Relaxed structures from a DFT study of randomly placed Sn atoms on Al sites in RuAl (Pm-3m); 25.0 per 100 lattice sites, or 50% of the Al sites

They can include metastable forms, forms that only their symmetry keeps from distorting, and reference structures, such as a clean host or a free molecule. Many lattices were held, and may come from another functional. Learned potentials proposed many of the starting structures, and made any amorphous part.

A periodic cell (53 Al, 106 Ru and 53 Sn atoms), relaxed in PBEsol with the lattice free:
212
Lattice="0.0056 -12.348 6.1708 3.0972 -6.1765 -12.3436 15.4417 3.0774 3.0802" pbc="T T T"
Sn 4.653 -7.784 -10.798
Ru 3.105 -9.302 -9.215
Ru 6.148 -9.28 -9.248
Ru 3.122 -6.205 -9.201
Ru 6.156 -6.214 -9.215
Ru 9.222 -6.199 -9.235
Ru 12.35 -6.182 -9.244
Al 4.581 -10.811 -7.758
Al 7.648 -7.732 -7.753
Al 4.567 -13.854 -7.739
Al 10.8 -10.861 -7.668
Sn 7.71 -10.767 -7.732
Al 4.623 -7.743 -7.675
Sn 10.772 -7.747 -7.668
Sn 13.992 -7.749 -7.7
Sn 17.038 -4.677 -7.709
Al 4.645 -4.628 -7.66
Sn 7.693 -4.634 -7.657
Al 10.78 -4.623 -7.704
Sn 13.904 -4.633 -7.716
Ru 3.084 -15.397 -6.238
Ru 6.141 -15.411 -6.193
Ru 3.054 -12.351 -6.214
Ru 9.3 -12.358 -6.165
Ru 6.138 -12.347 -6.2
Ru 12.328 -12.332 -6.154
Ru 3.082 -9.249 -6.209
Ru 6.134 -9.232 -6.206
Ru 3.13 -6.205 -6.178
Ru 6.119 -6.189 -6.183
Ru 9.259 -6.176 -6.18
Ru 12.353 -6.197 -6.157
Ru 3.142 -3.091 -6.176
Ru 6.157 -3.092 -6.154
Ru 12.357 -3.08 -6.155
Ru 15.478 -3.081 -6.159
Ru 9.294 -9.289 -6.147
Ru 12.339 -9.306 -6.138
Ru 15.55 -9.286 -6.143
Ru 18.515 -9.238 -6.145
Ru 15.533 -6.212 -6.135
Ru 9.226 -3.084 -6.147
Al 10.784 -13.827 -4.663
Sn 4.573 -10.773 -4.689
Al 10.848 -10.816 -4.657
Al 4.586 -7.68 -4.657
Sn 7.715 -7.682 -4.689
Al 4.667 -4.642 -4.696
Sn 4.621 -16.98 -4.61
Sn 7.688 -16.982 -4.616
Sn 10.803 -16.934 -4.588
Sn 4.61 -13.883 -4.64
Al 7.752 -13.893 -4.594
Sn 13.937 -13.819 -4.633
Sn 7.738 -10.845 -4.63
Al 13.937 -10.793 -4.592
Al 17.02 -10.791 -4.638
Al 10.821 -7.776 -4.57
Sn 13.938 -7.779 -4.613
Al 17.054 -7.732 -4.611
Sn 1.562 -4.679 -4.595
Sn 10.781 -4.672 -4.628
Al 17.068 -4.678 -4.578
Al 7.662 -4.608 -4.602
Sn 13.959 -4.624 -4.608
Sn 10.816 -1.522 -4.587
Al 13.924 -1.507 -4.587
Sn 17.017 -1.542 -4.619
Ru 9.227 -15.404 -3.078
Ru 12.361 -15.407 -3.086
Ru 15.515 -15.422 -3.12
Ru 3.057 -12.384 -3.099
Ru 6.188 -12.405 -3.072
Ru 9.28 -12.374 -3.107
Ru 12.364 -12.307 -3.113
Ru 15.489 -12.272 -3.115
Ru 9.304 -9.256 -3.097
Ru 12.364 -9.29 -3.104
Ru 15.513 -9.298 -3.095
Ru 3.074 -9.227 -3.126
Ru 6.143 -9.233 -3.109
Ru 3.121 -6.21 -3.129
Ru 6.154 -6.171 -3.136
Ru 9.28 -6.18 -3.08
Ru 12.343 -6.204 -3.067
Ru 15.527 -6.196 -3.081
Ru 3.085 -3.119 -3.094
Ru 6.168 -3.127 -3.143
Ru 9.265 -3.133 -3.098
Ru 12.371 -3.08 -3.063
Ru 15.471 -3.09 -3.081
Ru 3.103 -15.393 -3.042
Ru 6.167 -15.405 -3.042
Sn 10.779 -13.907 -1.556
Sn 17.021 -13.826 -1.585
Sn 1.51 -10.829 -1.585
Sn 4.62 -10.825 -1.567
Al 13.969 -10.802 -1.572
Al 16.967 -10.765 -1.556
Sn 1.538 -7.653 -1.576
Al 4.615 -7.71 -1.561
Sn 7.715 -7.683 -1.561
Al 10.832 -7.695 -1.59
Al 17.001 -7.745 -1.596
Sn 4.618 -4.686 -1.572
Al 7.739 -4.654 -1.623
Al 17.049 -4.678 -1.612
Al 10.802 -4.635 -1.565
Sn 4.579 -1.58 -1.557
Sn 7.742 -1.611 -1.613
Al 10.876 -1.603 -1.564
Al 13.896 -1.547 -1.564
Al 4.648 -13.944 -1.484
Al 7.676 -13.908 -1.513
Sn 13.929 -13.814 -1.507
Sn 7.719 -10.851 -1.507
Sn 10.859 -10.784 -1.532
Sn 13.939 -7.788 -1.521
Al 1.515 -4.604 -1.493
Sn 13.935 -4.616 -1.52
Al 1.488 -1.588 -1.545
Ru 9.292 -3.129 -0.06
Ru 3.103 -12.398 -0.024
Ru 6.177 -12.418 0.016
Ru 9.25 -12.369 0.034
Ru 12.395 -12.313 0.044
Ru 15.464 -12.289 0.02
Ru 9.277 -9.285 0.008
Ru 12.419 -9.31 0.019
Ru 15.459 -9.327 -0.01
Ru 3.093 -9.223 -0.003
Ru 6.146 -9.24 -0.004
Ru 3.08 -6.151 0.021
Ru 6.133 -6.185 -0.002
Ru 9.299 -6.168 -0.047
Ru 12.394 -6.194 -0.025
Ru 15.462 -6.176 -0.017
Ru 3.063 -3.136 0.006
Ru 6.131 -3.118 -0.003
Ru 12.406 -3.075 -0.029
Ru 15.425 -3.059 0.022
Ru 3.037 -0.029 -0.016
Ru 6.145 -0.015 -0.006
Ru 9.279 -0.022 -0.029
Ru 12.423 -0.046 -0.016
Ru 15.445 -0.038 0.038
Al 4.673 -13.966 1.509
Sn 1.57 -13.918 1.535
Al 7.681 -13.937 1.49
Al 7.757 -10.865 1.528
Sn 4.645 -10.82 1.532
Al 10.837 -10.815 1.545
Al 13.925 -10.808 1.501
Al 16.992 -10.818 1.518
Sn 10.879 -7.754 1.493
Al 13.928 -7.724 1.547
Al 4.597 -7.639 1.506
Sn 7.684 -4.647 1.52
Sn 10.891 -4.646 1.513
Sn 7.678 -1.564 1.534
Sn 10.868 -1.573 1.504
Al 13.96 -1.567 1.53
Sn 10.885 1.544 1.515
Al 13.974 1.507 1.539
Sn 1.479 -10.794 1.565
Sn 1.5 -7.655 1.572
Sn 7.697 -7.744 1.566
Al 1.514 -4.635 1.553
Al 4.551 -4.627 1.552
Al 13.931 -4.626 1.558
Al 4.583 -1.619 1.595
Ru 6.186 -12.393 3.028
Ru 9.252 -12.354 3.045
Ru 15.421 -9.277 3.045
Ru 3.049 -12.366 3.091
Ru 12.421 -12.37 3.065
Ru 15.439 -12.358 3.056
Ru 9.281 -9.275 3.053
Ru 12.426 -9.272 3.05
Ru 3.044 -9.231 3.088
Ru 6.154 -9.245 3.069
Ru 6.159 -6.166 3.084
Ru 9.252 -6.172 3.11
Ru 12.445 -6.175 3.084
Ru 15.397 -6.168 3.07
Ru 3.054 -6.135 3.08
Ru 6.132 -3.092 3.081
Ru 9.264 -3.119 3.104
Ru 12.459 -3.102 3.09
Ru 15.418 -3.059 3.08
Ru 15.445 -0.058 3.056
Ru 12.441 -0.036 3.061
Sn 10.85 -10.856 4.57
Al 1.485 -10.777 4.623
Sn 4.575 -10.804 4.621
Sn 7.703 -10.768 4.584
Sn 13.939 -10.813 4.635
Sn 4.613 -7.688 4.62
Sn 10.856 -7.714 4.621
Al 13.927 -7.676 4.635
Al 13.939 -4.617 4.643
Al 13.989 -1.594 4.648
Al 7.722 -7.652 4.67
Sn 10.858 -4.641 4.69
Ru 15.44 -9.263 6.223
Ru 6.178 -9.203 6.188
Ru 9.251 -9.22 6.165
Ru 12.437 -9.228 6.18
Ru 15.408 -6.154 6.2
Ru 12.448 -6.148 6.189
Al 13.959 -7.698 7.672
Ru 15.453 -9.272 9.194

A periodic cell (53 Al, 106 Ru and 53 Sn atoms), relaxed in PBEsol with the lattice free:
212
Lattice="-3.0924 6.1746 -12.3409 3.0866 -12.3434 -6.1661 -15.4508 -3.0884 -0.0035" pbc="T T T"
Al -4.657 -7.768 -17.001
Sn -13.918 -7.71 -16.983
Sn -10.801 -7.695 -17
Sn -7.689 -7.707 -17.039
Sn -4.686 -4.67 -16.995
Al -1.584 -4.639 -16.97
Ru -6.22 -3.088 -15.457
Ru -9.261 -3.038 -15.46
Ru -12.325 -9.262 -15.396
Ru -9.277 -9.264 -15.42
Ru -15.455 -6.158 -15.414
Ru -9.262 -6.16 -15.435
Ru -6.163 -6.2 -15.43
Ru -3.152 -6.19 -15.424
Ru -0.029 -6.171 -15.422
Ru -12.343 -6.146 -15.407
Ru -3.118 -3.106 -15.426
Ru -15.445 -3.03 -15.439
Ru -12.326 -3.038 -15.443
Sn -1.6 -7.778 -13.883
Al -10.793 -7.748 -13.858
Al -4.661 -7.683 -13.882
Al -4.671 -4.68 -13.88
Sn -7.691 -4.631 -13.891
Sn -1.589 -4.639 -13.857
Al -17.013 -1.54 -13.892
Sn -13.879 -1.544 -13.884
Al -10.797 -1.526 -13.939
Sn -7.767 -1.481 -13.88
Sn -4.66 -1.514 -13.883
Sn -1.515 -1.469 -13.865
Al -4.695 1.543 -13.891
Al -7.724 1.596 -13.904
Sn -13.874 -10.818 -13.835
Al -10.8 -10.766 -13.849
Sn -13.858 -7.666 -13.823
Sn -7.723 -7.726 -13.846
Al -13.91 -4.597 -13.83
Sn -10.834 -4.602 -13.838
Ru -12.342 0.001 -12.372
Ru -3.115 3.006 -12.352
Ru -15.41 3.078 -12.394
Ru -12.359 3.099 -12.398
Ru -9.235 3.091 -12.369
Ru -12.342 -9.259 -12.315
Ru -9.259 -9.267 -12.31
Ru -3.138 -9.253 -12.308
Ru 0.003 -9.273 -12.309
Ru -6.187 -9.241 -12.288
Ru -15.433 -6.158 -12.294
Ru -9.254 -6.153 -12.314
Ru -6.182 -6.212 -12.308
Ru -3.146 -6.195 -12.346
Ru -12.37 -6.124 -12.298
Ru 0.016 -6.143 -12.292
Ru -15.426 -3.061 -12.314
Ru -12.381 -3.094 -12.317
Ru -9.254 -3.089 -12.313
Ru -6.211 -3.087 -12.32
Ru -3.103 -3.093 -12.324
Ru -15.438 -0.052 -12.345
Ru -9.253 0.041 -12.321
Ru -6.219 0.076 -12.341
Ru -3.101 0.075 -12.34
Ru -6.249 3.038 -12.349
Sn -10.817 -1.535 -10.852
Al -7.749 1.557 -10.854
Al -13.912 -10.79 -10.792
Sn -10.784 -10.835 -10.77
Al -13.934 -7.693 -10.779
Sn -10.803 -7.679 -10.827
Al -4.693 -7.733 -10.758
Sn -1.576 -7.68 -10.784
Al -7.759 -4.655 -10.803
Sn -4.656 -4.668 -10.809
Al -13.875 -4.624 -10.835
Al -10.805 -4.626 -10.755
Al -16.98 -1.554 -10.847
Al -13.925 -1.601 -10.794
Al -7.735 -1.523 -10.807
Sn -4.682 -1.486 -10.803
Sn -1.527 -1.519 -10.758
Sn -17.001 1.479 -10.81
Sn -13.854 1.499 -10.834
Al -10.758 1.575 -10.821
Al -4.68 1.559 -10.81
Sn -4.709 4.609 -10.824
Al -7.698 -10.787 -10.725
Sn -4.69 -10.819 -10.709
Al -7.687 -7.727 -10.735
Al -1.521 -4.619 -10.748
Ru -12.366 -12.357 -9.292
Ru -9.184 -12.329 -9.257
Ru -0.01 -9.263 -9.269
Ru -12.356 -9.246 -9.284
Ru -9.25 -6.174 -9.288
Ru -6.201 -6.226 -9.257
Ru -12.353 -6.139 -9.282
Ru -0.012 -6.132 -9.27
Ru -15.434 -3.072 -9.276
Ru -12.352 -3.117 -9.294
Ru -9.269 -3.119 -9.296
Ru -6.217 -3.094 -9.276
Ru -0.015 -3.094 -9.26
Ru -15.432 -0.028 -9.27
Ru -12.351 -0.003 -9.269
Ru -9.255 0.019 -9.302
Ru -6.206 0.041 -9.283
Ru -3.115 0.037 -9.277
Ru -3.125 3.026 -9.273
Ru -9.248 3.09 -9.295
Ru -6.228 3.061 -9.299
Ru -6.199 -12.368 -9.215
Ru -9.204 -9.262 -9.243
Ru -3.141 -9.261 -9.21
Ru -6.202 -9.238 -9.216
Ru -3.115 -6.168 -9.241
Ru -3.07 -3.103 -9.233
Sn -10.756 -13.847 -7.788
Sn -13.878 -10.782 -7.758
Al -7.686 -10.779 -7.765
Al -10.737 -10.774 -7.738
Al -4.659 -10.804 -7.689
Al -1.639 -10.843 -7.724
Sn 1.483 -10.824 -7.722
Sn -13.923 -7.689 -7.71
Sn -10.758 -7.703 -7.709
Al -7.677 -7.75 -7.701
Al -4.689 -7.747 -7.721
Sn -1.599 -7.7 -7.695
Sn -7.765 -4.685 -7.723
Sn -4.646 -4.666 -7.669
Sn -13.906 -4.624 -7.737
Al -10.805 -4.647 -7.711
Al -1.567 -4.588 -7.707
Sn -10.804 -1.602 -7.692
Al -1.541 -1.598 -7.702
Sn -13.881 -1.512 -7.688
Sn -7.737 -1.549 -7.699
Sn -4.6 -1.51 -7.677
Sn -10.83 1.527 -7.699
Al -4.673 1.538 -7.748
Sn -1.572 1.493 -7.71
Sn -7.719 1.578 -7.72
Ru -6.152 -12.328 -6.252
Ru -3.109 -12.351 -6.237
Ru -0.075 -12.372 -6.194
Ru -12.354 -12.334 -6.19
Ru -9.229 -12.303 -6.232
Ru -3.162 -9.272 -6.192
Ru -0.028 -9.277 -6.168
Ru -12.343 -9.22 -6.162
Ru -9.221 -9.232 -6.203
Ru -6.147 -9.226 -6.218
Ru -6.18 -6.229 -6.153
Ru -0.04 -6.113 -6.152
Ru -0.041 -3.114 -6.154
Ru -3.097 0.005 -6.153
Ru -12.31 -6.17 -6.148
Ru -9.27 -6.187 -6.139
Ru -3.136 -6.153 -6.137
Ru -15.453 -3.082 -6.147
Ru -12.314 -3.104 -6.124
Ru -9.293 -3.1 -6.115
Ru -6.169 -3.068 -6.12
Ru -3.099 -3.12 -6.147
Ru -15.444 -0.018 -6.127
Ru -12.325 -0.02 -6.112
Ru -9.288 -0.026 -6.104
Ru -6.193 -0.021 -6.131
Al -4.645 -10.767 -4.709
Sn -7.651 -10.742 -4.695
Al -4.684 -7.715 -4.682
Sn -10.783 -10.737 -4.632
Al -13.885 -7.702 -4.598
Al -10.777 -7.672 -4.635
Al -7.715 -7.708 -4.647
Sn -1.619 -7.666 -4.618
Sn 1.521 -7.687 -4.627
Sn -13.871 -4.655 -4.625
Al -10.784 -4.646 -4.609
Sn -7.712 -4.626 -4.612
Al -4.629 -4.63 -4.585
Al -1.593 -4.619 -4.623
Al -13.857 -1.559 -4.623
Al -4.689 -1.599 -4.561
Sn -1.603 -1.558 -4.645
Al -10.793 -1.539 -4.562
Sn -4.638 1.502 -4.608
Al -1.508 1.58 -4.621
Al -7.737 -1.549 -4.543
Ru -12.316 -6.203 -3.115
Ru -9.265 -6.185 -3.108
Ru -6.168 -6.176 -3.122
Ru -3.135 -6.108 -3.09
Ru -0.016 -6.089 -3.083
Ru -0.013 -3.156 -3.097
Ru -15.453 -3.076 -3.115
Ru -12.285 -3.079 -3.109
Ru -9.283 -3.061 -3.089
Ru -6.162 -3.062 -3.072
Ru -3.151 -3.13 -3.095
Ru -3.152 -0.04 -3.07
Ru -6.194 -0.041 -3.046
Sn -13.867 -4.696 -1.57
Al -10.786 -4.606 -1.63
Sn -1.604 -1.631 -1.559
Al -10.748 -1.54 -1.597
Al -7.723 -1.524 -1.606
Sn -7.704 -4.625 -1.534
Al -4.689 -1.566 -1.543
Ru -0.022 -0.007 -0.01

A periodic cell (53 Al, 106 Ru and 53 Sn atoms), relaxed in PBEsol with the lattice free:
212
Lattice="-0.0027 -6.1703 12.3398 -9.2769 9.2598 6.1741 -12.3564 -9.2515 -3.0803" pbc="T T T"
Sn -13.93 -7.743 -1.577
Sn -10.829 -7.724 -1.529
Ru -12.348 -9.32 0.001
Ru -15.458 -6.158 -0.001
Ru -12.345 -6.122 0.015
Ru -9.298 -6.14 0.02
Ru -9.283 -3.073 -0.018
Ru -6.185 -3.064 0.013
Al -13.881 -4.602 1.546
Al -10.846 -4.611 1.497
Sn -10.78 -1.565 1.518
Al -1.502 -1.56 1.519
Sn -13.904 -1.521 1.492
Al -7.713 -1.548 1.496
Al -4.631 1.528 1.477
Sn -13.896 -7.691 1.554
Sn -10.821 -7.736 1.595
Sn -17.017 -4.608 1.595
Sn -7.714 -4.595 1.595
Al -4.617 -4.637 1.627
Sn -4.616 -1.559 1.58
Ru -12.327 -9.323 3.121
Ru -9.318 -9.296 3.112
Ru -15.486 -6.17 3.128
Ru -9.253 -6.184 3.124
Ru -6.151 -6.158 3.147
Ru -12.357 -6.145 3.09
Ru -18.553 -3.06 3.136
Ru -15.48 -3.073 3.109
Ru -12.367 -3.102 3.071
Ru -9.249 -3.077 3.098
Ru -6.138 -3.116 3.122
Ru -3.102 -3.119 3.13
Ru -18.56 -0.017 3.105
Ru -15.446 0.044 3.063
Ru -12.372 0.048 3.1
Ru -9.264 0.006 3.103
Ru -6.167 -0.027 3.088
Ru -3.085 -0.029 3.084
Ru -9.271 3.1 3.092
Ru -6.187 3.094 3.099
Al -13.861 -10.884 4.618
Al -10.862 -10.842 4.63
Sn -13.891 -7.768 4.642
Al -7.735 -7.675 4.634
Al -7.671 -4.664 4.636
Sn -10.77 -4.645 4.611
Al -4.609 -4.628 4.636
Sn -13.953 -1.488 4.638
Sn -16.984 1.508 4.608
Al -13.861 1.55 4.614
Sn -4.65 1.483 4.648
Sn -10.768 4.641 4.62
Al -10.777 -7.766 4.667
Al -17.034 -4.619 4.677
Sn -13.957 -4.627 4.667
Al -20.098 -1.557 4.683
Al -17.06 -1.597 4.689
Sn -7.669 -1.575 4.66
Al -4.613 -1.617 4.653
Sn -1.539 -1.613 4.653
Sn -10.818 -1.484 4.69
Al -10.846 1.555 4.704
Sn -7.771 1.583 4.703
Sn -13.893 4.601 4.69
Al -7.726 4.644 4.656
Ru -12.352 -12.359 6.105
Ru -9.32 -9.261 6.14
Ru -6.159 -6.149 6.107
Ru -6.122 -3.117 6.146
Ru -12.308 -9.28 6.152
Ru -15.48 -9.234 6.172
Ru -15.507 -6.187 6.185
Ru -12.341 -6.193 6.184
Ru -9.274 -6.199 6.15
Ru -3.076 -3.154 6.174
Ru -18.564 -3.062 6.202
Ru -15.513 -3.077 6.188
Ru -12.363 -3.086 6.202
Ru -9.263 -3.05 6.209
Ru -18.56 -0.067 6.185
Ru -15.483 -0.008 6.197
Ru -12.341 0.05 6.214
Ru -6.204 0.01 6.239
Ru -3.09 -0.041 6.188
Ru -15.451 3.082 6.195
Ru -12.33 3.068 6.195
Ru -9.296 3.078 6.23
Ru -6.181 3.078 6.233
Ru -12.328 6.196 6.192
Ru -9.28 6.196 6.208
Ru -9.268 0.03 6.251
Sn -13.872 -10.827 7.648
Sn -4.61 -7.639 7.648
Al -10.821 -10.76 7.685
Al -10.823 -7.761 7.697
Al -17.072 -7.695 7.719
Sn -7.773 -7.709 7.71
Al -13.931 -4.653 7.728
Sn -17.046 -4.638 7.73
Sn -7.683 -4.595 7.661
Al -4.578 -4.632 7.692
Al -1.518 -4.591 7.676
Al -20.054 -1.613 7.747
Al -17.071 -1.56 7.703
Sn -13.912 -1.561 7.736
Sn -4.634 -1.56 7.687
Sn -13.906 -7.679 7.754
Sn -10.827 -4.642 7.762
Al -10.759 -1.459 7.752
Al -7.76 -1.47 7.785
Sn -17.017 1.507 7.774
Al -10.752 1.533 7.766
Al -7.738 1.527 7.792
Sn -13.865 1.599 7.754
Al -4.705 1.588 7.783
Sn -10.843 4.625 7.799
Sn -7.708 4.624 7.751
Ru -12.349 -12.317 9.237
Ru -9.308 -12.335 9.245
Ru -12.317 -9.24 9.247
Ru -6.16 -6.137 9.244
Ru -3.053 -6.108 9.235
Ru -6.177 -3.076 9.244
Ru -3.076 -3.136 9.217
Ru -9.251 -3.039 9.241
Ru -15.479 -9.196 9.261
Ru -9.336 -9.239 9.257
Ru -6.184 -9.236 9.254
Ru -18.584 -6.172 9.256
Ru -15.504 -6.182 9.273
Ru -12.335 -6.201 9.285
Ru -9.296 -6.209 9.285
Ru -21.602 -3.118 9.274
Ru -18.607 -3.11 9.26
Ru -15.482 -3.109 9.25
Ru -12.342 -3.084 9.263
Ru -15.461 0.024 9.293
Ru -6.215 0.048 9.254
Ru -12.309 0.059 9.269
Ru -9.247 0.061 9.27
Ru -12.344 3.099 9.338
Ru -9.256 3.07 9.31
Ru -6.213 3.052 9.286
Ru -9.246 6.172 9.295
Al -17.029 -7.645 10.744
Al -1.562 -4.663 10.732
Al -20.103 -4.64 10.736
Al -7.716 -1.458 10.735
Sn -7.769 -10.761 10.788
Sn -13.877 -10.743 10.8
Al -10.821 -10.74 10.783
Al -13.903 -7.705 10.791
Al -10.829 -7.722 10.761
Al -7.775 -7.714 10.838
Sn -4.612 -7.669 10.778
Al -17.081 -4.672 10.811
Sn -13.914 -4.668 10.778
Al -10.804 -4.67 10.794
Sn -7.732 -4.621 10.776
Al -4.587 -4.62 10.77
Sn -17.058 -1.562 10.756
Sn -13.902 -1.499 10.801
Sn -10.759 -1.511 10.789
Sn -4.679 -1.519 10.778
Al -13.882 1.613 10.801
Al -10.789 1.616 10.766
Al -7.734 1.574 10.796
Al -7.77 4.62 10.835
Al -10.777 4.599 10.852
Ru -15.464 -9.221 12.321
Ru -12.335 -9.248 12.32
Ru -18.563 -6.153 12.282
Ru -12.345 -6.172 12.304
Ru -9.275 -6.195 12.304
Ru -6.169 -6.178 12.322
Ru -3.083 -6.16 12.309
Ru -15.489 -6.149 12.299
Ru -18.585 -3.109 12.289
Ru -15.478 -3.133 12.338
Ru -12.348 -3.092 12.326
Ru -9.274 -3.069 12.324
Ru -6.176 -3.095 12.32
Ru -3.106 -3.114 12.295
Ru -15.471 0.04 12.316
Ru -12.324 0.048 12.32
Ru -9.241 0.069 12.295
Ru -6.221 0.077 12.319
Ru -12.329 3.144 12.298
Ru -9.249 3.116 12.313
Sn -20.103 -4.598 13.834
Al -16.997 -4.633 13.815
Al -7.707 1.625 13.824
Sn -17.017 -7.652 13.875
Sn -7.693 -4.669 13.88
Al -13.954 -4.638 13.897
Sn -10.84 -4.596 13.878
Sn -17.061 -1.577 13.859
Sn -13.871 -1.567 13.882
Al -10.811 -1.517 13.862
Sn -7.772 -1.484 13.853
Sn -4.656 -1.52 13.86
Sn -10.767 1.591 13.856
Ru -15.447 -3.115 15.412
Ru -12.33 0.024 15.419
Ru -9.288 0.021 15.411
Ru -6.208 0.038 15.398
Ru -9.288 3.127 15.389
Ru -12.36 -3.108 15.451
Sn -7.782 1.524 16.955
Al -10.824 1.612 16.991
Ru -9.307 3.063 18.498
